Relaxed structures from a DFT study of S on Si's site at the 30° Shockley partial in Si (Fd-3m)

They can include metastable forms and reference structures, such as a clean host or a free molecule. Learned potentials proposed many of the starting structures, and made any amorphous part.

The defect in the dipole's cell (SSi575, charge +2), relaxed in r2SCAN:
576
Lattice="20.5541 -18.8822 0.9265 19.5229 18.8822 -0.7957 0 0 15.3992" pbc="T T T"
Si 11.998 9.025 -0.316
Si 27.567 9.826 -0.264
Si 16.501 5.888 -0.151
Si 25.383 6.673 -0.176
Si 25.363 9.022 -0.184
Si 14.237 9.807 -0.201
Si 14.266 12.173 -0.176
Si 16.549 3.532 -0.086
Si 23.224 3.531 -0.074
Si 23.174 5.885 -0.126
Si 18.726 6.667 -0.124
Si 18.709 9.024 -0.138
Si 20.932 9.806 -0.134
Si 20.941 12.163 -0.104
Si 23.16 12.949 -0.131
Si 16.506 12.952 -0.114
Si 23.193 15.305 -0.064
Si 21.016 2.744 -0.049
Si 16.562 15.31 -0.038
Si 18.804 16.106 -0.015
Si 12.377 -0.41 0.14
Si 18.908 -0.397 0.08
Si 14.549 0.39 0.067
Si 21.11 0.391 0.06
Si 12.421 -2.777 0.266
Si 25.749 -2.741 0.28
Si 28.108 -6.655 0.436
Si 10.288 -6.034 0.436
Si 10.283 -3.726 0.437
Si 30.345 -5.849 0.508
Si 30.339 -3.464 0.475
Si 8.048 -6.725 0.556
Si 5.877 -2.773 0.672
Si 32.616 -2.706 0.83
Si 5.951 -0.392 0.85
Si 3.786 0.409 0.942
Si 39.553 -0.408 1.069
Si 37.363 0.398 1.122
Si 4.063 2.763 1.164
Si 6.332 3.528 1.244
Si 32.826 -0.368 1.285
Si 6.376 5.893 1.32
Si 33.119 3.612 1.436
Si 33.135 5.95 1.481
Si 8.624 6.649 1.516
Si 28.702 6.719 1.609
Si 28.688 9.057 1.631
Si 10.88 9.836 1.58
Si 9.184 -0.624 1.717
Si 10.949 2.695 1.681
Si 30.91 2.88 1.655
Si 13.138 5.879 1.681
Si 26.506 5.9 1.736
Si 15.361 9.028 1.738
Si 24.359 2.733 1.838
Si 13.173 3.516 1.761
Si 26.551 3.546 1.789
Si 19.843 5.882 1.81
Si 15.368 6.667 1.758
Si 22.06 6.664 1.799
Si 22.039 9.017 1.788
Si 17.592 9.809 1.784
Si 24.254 9.8 1.75
Si 24.254 12.149 1.776
Si 17.61 12.168 1.815
Si 19.839 12.952 1.83
Si 24.481 0.368 1.931
Si 17.678 2.745 1.861
Si 19.895 3.528 1.866
Si 19.887 15.309 1.903
Si 22.113 16.107 1.885
Si 15.594 -0.4 2.041
Si 22.271 -0.401 1.969
Si 28.84 -0.37 1.952
Si 11.244 0.368 2.037
Si 17.798 0.393 2.002
Si 17.964 -16.115 2.098
Si 20.19 -15.321 2.08
Si 20.186 -3.54 2.102
Si 15.723 -2.753 2.128
Si 22.41 -2.749 2.114
Si 20.238 -12.964 2.152
Si 15.823 -12.156 2.206
Si 22.468 -12.183 2.169
Si 15.82 -9.808 2.23
Si 22.482 -9.824 2.199
Si 18.037 -9.027 2.193
Si 24.715 -9.05 2.249
Si 18.011 -6.675 2.179
Si 24.704 -6.689 2.231
Si 13.569 -5.905 2.243
Si 20.229 -5.893 2.172
Si 13.525 -3.552 2.193
Si 26.933 -3.547 2.224
Si 11.388 -9.064 2.349
Si 26.933 -5.905 2.319
Si 9.169 -2.884 2.329
Si 29.139 -2.693 2.315
Si 30.9 0.621 2.267
Si 29.203 -9.847 2.405
Si 11.374 -6.726 2.371
Si 31.463 -6.666 2.475
Si 6.942 -5.956 2.501
Si 6.96 -3.617 2.548
Si 33.708 -5.905 2.664
Si 33.747 -3.542 2.744
Si 7.255 0.365 2.698
Si 36.016 -2.771 2.818
Si 2.716 -0.407 2.861
Si 0.526 0.398 2.914
Si 36.293 -0.418 3.041
Si 34.13 0.385 3.136
Si 7.476 2.706 3.152
Si 34.201 2.766 3.311
Si 32.03 6.719 3.425
Si 9.746 3.434 3.536
Si 29.796 3.722 3.546
Si 9.753 5.827 3.477
Si 29.789 6.03 3.545
Si 11.997 9.027 3.535
Si 11.989 6.647 3.578
Si 27.583 9.81 3.585
Si 14.317 2.736 3.728
Si 27.658 2.775 3.715
Si 16.495 5.884 3.7
Si 23.187 5.876 3.716
Si 18.721 6.666 3.726
Si 25.394 6.675 3.67
Si 18.708 9.023 3.711
Si 25.369 9.025 3.664
Si 14.234 9.812 3.651
Si 20.932 9.807 3.715
Si 14.258 12.181 3.678
Si 20.946 12.164 3.744
Si 16.499 12.954 3.742
Si 23.168 12.951 3.717
Si 27.7 0.409 3.843
Si 21.028 2.742 3.796
Si 16.542 3.526 3.766
Si 23.238 3.518 3.765
Si 16.547 15.313 3.821
Si 23.213 15.309 3.782
Si 18.787 16.106 3.841
Si 18.956 -0.397 3.915
Si 25.531 -0.397 3.909
Si 14.437 0.387 3.948
Si 21.159 0.389 3.894
Si 21.275 -16.117 3.998
Si 16.885 -15.314 4.047
Si 23.517 -15.324 4.023
Si 16.852 -3.54 4.047
Si 19.063 -2.749 4.02
Si 12.224 -0.427 4.048
Si 16.917 -12.958 4.112
Si 23.574 -12.966 4.097
Si 19.137 -12.174 4.086
Si 19.142 -9.818 4.115
Si 21.366 -9.038 4.12
Si 21.345 -6.682 4.104
Si 16.901 -5.892 4.105
Si 23.569 -5.903 4.135
Si 23.525 -3.548 4.062
Si 12.415 -2.773 4.124
Si 25.736 -2.741 4.096
Si 25.816 -12.193 4.162
Si 12.509 -9.832 4.245
Si 25.843 -9.826 4.186
Si 14.713 -9.028 4.165
Si 14.691 -6.679 4.156
Si 28.082 -9.046 4.304
Si 28.101 -6.668 4.264
Si 10.244 -5.914 4.293
Si 10.225 -3.553 4.301
Si 30.356 -3.457 4.297
Si 8.046 -6.725 4.408
Si 30.336 -5.843 4.354
Si 5.917 -2.792 4.515
Si 6.131 -0.43 4.637
Si 32.635 -2.73 4.665
Si 3.923 0.39 4.746
Si 30.941 0.616 4.721
Si 32.989 -0.401 5.032
Si 39.493 -0.408 4.959
Si 37.301 0.397 5.025
Si 4.082 2.754 5.004
Si 6.345 3.517 5.078
Si 6.385 5.885 5.161
Si 33.136 3.616 5.256
Si 33.141 5.952 5.326
Si 30.936 2.868 5.375
Si 8.63 6.643 5.365
Si 10.877 9.839 5.431
Si 10.92 2.685 5.546
Si 13.127 5.868 5.534
Si 28.699 6.724 5.508
Si 28.689 9.061 5.506
Si 13.157 3.501 5.615
Si 26.543 3.552 5.637
Si 26.502 5.904 5.593
Si 15.361 6.66 5.609
Si 22.064 6.659 5.641
Si 15.357 9.023 5.586
Si 22.04 9.013 5.633
Si 17.59 9.805 5.633
Si 24.254 9.797 5.599
Si 24.25 12.146 5.63
Si 28.993 -0.354 5.691
Si 17.685 2.745 5.706
Si 24.347 2.749 5.705
Si 19.9 3.528 5.71
Si 19.846 5.882 5.655
Si 17.613 12.164 5.661
Si 19.842 12.951 5.677
Si 19.89 15.309 5.747
Si 22.12 16.107 5.726
Si 15.631 -0.401 5.844
Si 17.827 0.393 5.82
Si 24.439 0.396 5.824
Si 20.183 -15.32 5.937
Si 22.246 -0.401 5.851
Si 17.954 -16.116 5.957
Si 20.234 -12.963 6.005
Si 22.464 -12.178 6.021
Si 22.483 -9.819 6.048
Si 18.037 -9.027 6.044
Si 18.01 -6.675 6.033
Si 20.226 -5.893 6.021
Si 13.536 -3.555 6.04
Si 20.172 -3.54 5.961
Si 15.736 -2.753 5.966
Si 22.385 -2.752 5.963
Si 11.086 0.351 5.987
Si 15.827 -12.154 6.051
Si 15.821 -9.806 6.08
Si 24.717 -9.04 6.096
Si 24.714 -6.678 6.07
Si 13.575 -5.907 6.085
Si 26.945 -5.883 6.149
Si 26.928 -3.517 6.057
Si 29.157 -2.685 6.134
Si 11.389 -9.066 6.175
Si 11.378 -6.73 6.172
Si 29.205 -9.857 6.253
Si 31.452 -6.661 6.319
Si 9.143 -2.873 6.306
Si 6.936 -5.959 6.355
Si 6.942 -3.622 6.426
Si 33.696 -5.9 6.522
Si 33.735 -3.533 6.607
Si 35.996 -2.764 6.68
Si 2.777 -0.406 6.658
Si 0.584 0.397 6.724
Si 7.089 0.394 6.652
Si 36.155 -0.401 6.937
Si 9.14 -0.621 6.961
Si 33.95 0.424 7.044
Si 7.447 2.724 7.023
Si 34.16 2.785 7.167
Si 9.744 5.835 7.335
Si 32.032 6.718 7.273
Si 9.73 3.445 7.396
Si 29.854 3.547 7.38
Si 29.833 5.909 7.388
Si 11.984 6.648 7.429
Si 11.995 9.027 7.381
Si 27.568 9.826 7.435
Si 16.501 5.888 7.547
Si 25.384 6.673 7.522
Si 25.364 9.022 7.515
Si 14.234 9.809 7.499
Si 14.262 12.176 7.52
Si 27.85 0.428 7.623
Si 14.331 2.736 7.572
Si 21.017 2.745 7.649
Si 27.663 2.773 7.554
Si 16.55 3.532 7.612
Si 23.224 3.533 7.619
Si 23.174 5.886 7.572
Si 18.726 6.667 7.574
Si 18.709 9.023 7.561
Si 20.933 9.804 7.564
Si 20.941 12.161 7.594
Si 23.16 12.949 7.569
Si 16.503 12.953 7.587
Si 23.192 15.305 7.635
Si 25.64 -0.388 7.719
Si 16.553 15.311 7.664
Si 18.797 16.107 7.688
Si 21.288 -16.117 7.841
Si 12.378 -0.41 7.839
Si 18.91 -0.397 7.779
Si 14.55 0.389 7.765
Si 21.112 0.392 7.751
Si 16.863 -15.317 7.901
Si 23.529 -15.326 7.863
Si 23.579 -12.967 7.94
Si 19.131 -12.176 7.938
Si 16.84 -3.538 7.905
Si 23.526 -3.543 7.902
Si 19.049 -2.749 7.874
Si 25.741 -2.735 7.936
Si 16.908 -12.96 7.964
Si 25.822 -12.198 8.006
Si 19.142 -9.819 7.964
Si 25.844 -9.83 8.028
Si 14.707 -9.032 8.016
Si 21.366 -9.037 7.968
Si 14.68 -6.683 8.009
Si 21.348 -6.68 7.95
Si 16.891 -5.892 7.956
Si 23.574 -5.899 7.973
Si 12.422 -2.777 7.964
Si 12.494 -9.818 8.095
Si 28.081 -9.046 8.148
Si 28.095 -6.667 8.096
Si 10.288 -6.034 8.135
Si 10.284 -3.726 8.135
Si 30.337 -3.448 8.135
Si 30.326 -5.838 8.202
Si 8.048 -6.725 8.256
Si 5.876 -2.773 8.371
Si 32.602 -2.715 8.529
Si 5.951 -0.392 8.55
Si 3.786 0.409 8.642
Si 39.551 -0.408 8.77
Si 37.36 0.397 8.823
Si 4.064 2.764 8.864
Si 6.332 3.529 8.945
Si 32.824 -0.376 8.98
Si 6.376 5.894 9.019
Si 33.118 3.61 9.134
Si 33.134 5.949 9.181
Si 8.622 6.654 9.224
Si 28.703 6.719 9.309
Si 28.689 9.058 9.332
Si 10.878 9.836 9.28
Si 9.185 -0.624 9.416
Si 10.949 2.695 9.38
Si 30.91 2.877 9.353
Si 13.138 5.878 9.379
Si 26.507 5.903 9.436
Si 15.361 9.028 9.436
Si 24.255 9.8 9.449
Si 24.35 2.759 9.547
Si 13.173 3.515 9.46
Si 26.549 3.55 9.482
Si 19.843 5.883 9.509
Si 15.369 6.667 9.457
Si 22.06 6.665 9.498
Si 22.039 9.018 9.486
Si 17.592 9.808 9.483
Si 24.255 12.149 9.475
Si 17.61 12.167 9.513
Si 19.839 12.952 9.529
Si 28.834 -0.368 9.63
Si 24.464 0.403 9.61
Si 17.678 2.745 9.56
Si 19.894 3.529 9.563
Si 19.887 15.309 9.602
Si 22.112 16.107 9.584
Si 15.593 -0.4 9.74
Si 22.264 -0.392 9.672
Si 11.245 0.368 9.736
Si 17.797 0.393 9.7
Si 17.964 -16.116 9.798
Si 20.19 -15.321 9.78
Si 20.17 -3.54 9.814
Si 15.723 -2.753 9.826
Si 22.388 -2.741 9.794
Si 20.237 -12.964 9.851
Si 15.823 -12.157 9.905
Si 22.468 -12.183 9.867
Si 15.82 -9.808 9.93
Si 22.481 -9.824 9.895
Si 18.037 -9.027 9.892
Si 24.715 -9.049 9.94
Si 18.01 -6.675 9.879
Si 24.701 -6.689 9.911
Si 13.569 -5.905 9.942
Si 20.228 -5.893 9.865
Si 13.524 -3.552 9.891
Si 26.933 -3.55 9.892
Si 11.388 -9.064 10.049
Si 26.93 -5.906 9.988
Si 9.17 -2.884 10.027
Si 29.135 -2.69 9.984
Si 30.896 0.613 9.957
Si 29.199 -9.84 10.106
Si 11.374 -6.726 10.071
Si 31.459 -6.666 10.154
Si 6.943 -5.956 10.2
Si 6.961 -3.617 10.246
Si 33.704 -5.907 10.364
Si 33.731 -3.544 10.443
Si 7.256 0.365 10.398
Si 36.005 -2.771 10.526
Si 2.716 -0.407 10.56
Si 0.526 0.399 10.614
Si 36.289 -0.418 10.742
Si 34.124 0.383 10.832
Si 7.477 2.705 10.851
Si 34.2 2.764 11.01
Si 32.029 6.718 11.125
Si 9.747 3.433 11.236
Si 29.797 3.72 11.244
Si 9.754 5.825 11.177
Si 29.789 6.029 11.245
Si 11.998 9.026 11.231
Si 11.99 6.646 11.277
Si 27.583 9.811 11.285
Si 14.317 2.736 11.427
Si 27.654 2.786 11.412
Si 16.495 5.884 11.399
Si 23.183 5.887 11.421
Si 18.721 6.666 11.426
Si 25.393 6.677 11.37
Si 18.708 9.023 11.41
Si 25.369 9.027 11.364
Si 14.235 9.811 11.35
Si 20.932 9.807 11.415
Si 14.259 12.179 11.375
Si 20.947 12.164 11.443
Si 16.5 12.953 11.442
Si 23.168 12.951 11.416
Si 27.703 0.417 11.52
Si 21.023 2.748 11.498
Si 16.542 3.526 11.465
Si 23.23 3.533 11.47
Si 16.547 15.312 11.52
Si 23.215 15.309 11.48
Si 18.788 16.106 11.541
Si 25.639 -2.695 11.641
Si 18.949 -0.394 11.616
Si 25.52 -0.347 11.607
Si 14.436 0.387 11.647
Si 21.151 0.396 11.593
Si 21.276 -16.115 11.698
Si 16.884 -15.315 11.747
Si 23.518 -15.322 11.723
Si 19.049 -2.747 11.724
Si 12.224 -0.428 11.746
Si 16.916 -12.959 11.812
Si 23.575 -12.962 11.796
Si 19.136 -12.175 11.785
Si 19.14 -9.819 11.815
Si 21.365 -9.04 11.817
Si 21.334 -6.686 11.802
Si 16.899 -5.892 11.804
Si 23.564 -5.915 11.816
Si 23.472 -3.566 11.772
Si 16.842 -3.541 11.751
Si 12.414 -2.774 11.822
Si 25.818 -12.191 11.862
Si 12.508 -9.833 11.945
Si 25.841 -9.821 11.88
Si 14.712 -9.029 11.864
Si 14.689 -6.68 11.855
Si 28.106 -6.638 11.934
Si 28.075 -9.037 12.015
Si 10.244 -5.914 11.993
Si 10.224 -3.553 12
Si 30.336 -3.476 11.959
Si 8.045 -6.724 12.107
Si 30.35 -5.856 12.051
Si 5.918 -2.792 12.213
Si 6.131 -0.43 12.336
Si 32.628 -2.728 12.38
Si 3.924 0.391 12.445
Si 30.938 0.6 12.413
Si 32.99 -0.401 12.737
Si 39.493 -0.408 12.658
Si 37.301 0.399 12.724
Si 4.083 2.755 12.703
Si 6.346 3.517 12.777
Si 6.385 5.886 12.86
Si 33.131 3.606 12.955
Si 33.136 5.946 13.025
Si 30.926 2.857 13.077
Si 8.631 6.642 13.064
Si 10.881 9.834 13.13
Si 10.921 2.681 13.245
Si 13.128 5.868 13.233
Si 28.698 6.724 13.208
Si 28.688 9.061 13.206
Si 13.157 3.5 13.315
Si 26.542 3.553 13.338
Si 26.5 5.906 13.294
Si 15.362 6.659 13.308
Si 22.062 6.664 13.345
Si 15.359 9.022 13.285
Si 22.039 9.017 13.335
Si 17.592 9.804 13.332
Si 24.253 9.798 13.299
Si 24.25 12.146 13.33
Si 28.96 -0.339 13.395
Si 17.682 2.747 13.407
Si 24.344 2.759 13.406
Si 19.897 3.53 13.412
Si 19.845 5.884 13.356
Si 17.614 12.163 13.36
Si 19.843 12.951 13.376
Si 19.894 15.309 13.445
Si 22.123 16.107 13.424
Si 15.628 -0.4 13.545
Si 17.823 0.395 13.522
Si 24.424 0.403 13.53
Si 20.186 -15.316 13.637
Si 22.233 -0.393 13.551
Si 17.956 -16.114 13.657
Si 20.237 -12.957 13.704
Si 22.471 -12.17 13.721
Si 22.487 -9.806 13.748
Si 18.035 -9.029 13.744
Si 18.005 -6.677 13.733
Si 20.223 -5.895 13.722
Si 13.531 -3.555 13.741
Si 20.157 -3.542 13.664
Si 15.729 -2.753 13.669
Si 22.367 -2.742 13.671
Si 11.087 0.349 13.687
Si 15.824 -12.158 13.751
Si 15.818 -9.809 13.78
Si 24.734 -9.035 13.797
Si 24.687 -6.655 13.773
Si 13.574 -5.908 13.785
S 26.928 -3.535 13.791
Si 29.238 -2.663 13.834
Si 11.388 -9.066 13.874
Si 11.377 -6.73 13.872
Si 26.952 -5.946 13.862
Si 29.208 -9.855 13.952
Si 31.461 -6.667 14.02
Si 9.143 -2.873 14.006
Si 6.936 -5.959 14.055
Si 6.942 -3.622 14.125
Si 33.703 -5.903 14.222
Si 33.738 -3.537 14.31
Si 36 -2.763 14.381
Si 2.778 -0.405 14.357
Si 0.585 0.398 14.423
Si 7.089 0.394 14.351
Si 36.157 -0.399 14.636
Si 9.14 -0.621 14.661
Si 33.951 0.426 14.748
Si 7.447 2.723 14.722
Si 34.16 2.787 14.868
Si 9.747 5.83 15.032
Si 32.031 6.717 14.973
Si 9.731 3.441 15.093
Si 29.854 3.547 15.083
Si 29.832 5.909 15.087
Si 11.986 6.646 15.129
Si 27.86 0.431 15.347
Si 14.33 2.736 15.273
Si 27.662 2.777 15.256
Si 25.656 -0.389 15.397
Si 21.289 -16.116 15.54
Si 16.864 -15.316 15.601
Si 23.53 -15.325 15.562
Si 23.58 -12.965 15.64
Si 19.131 -12.175 15.637
Si 23.524 -3.557 15.586
Si 16.835 -3.539 15.604
Si 19.043 -2.749 15.579
Si 16.908 -12.959 15.664
Si 25.823 -12.199 15.705
Si 19.141 -9.819 15.664
Si 25.843 -9.828 15.735
Si 14.706 -9.033 15.715
Si 21.367 -9.037 15.671
Si 14.679 -6.683 15.708
Si 21.34 -6.682 15.653
Si 16.889 -5.892 15.657
Si 23.569 -5.907 15.695
Si 12.492 -9.819 15.795
Si 28.079 -9.05 15.842
